First-principles data

Pb3ZrTi2O9 (Pmm2, no. 25), biaxially strained by -1% in the (001) plane by GGA-PBE -> calculated band gap 2.12 eV
pentamolybdenum trisilicide (Mo5Si3) (I4/mcm, no. 140), at the lattice parameters of Mo5Ge3 by GGA-PBE -> mean distance to the nearest neighbour 2.572 Å, mean distance from the Si site to its 10 nearest neighbours 2.689 Å
TaW2Mo2C5 (P-6m2), P-6m2 order with 13% unlike pairs by r²SCAN (remark: doubtful: it includes the strain energy of another functional's geometry) -> energy relative to the P3m1 order with 20% unlike pairs -0.354 meV/atom
Ti4TeS3 (P-6m2) by SevenNet-0 (machine-learned potential) -> formation energy -1.22 eV/atom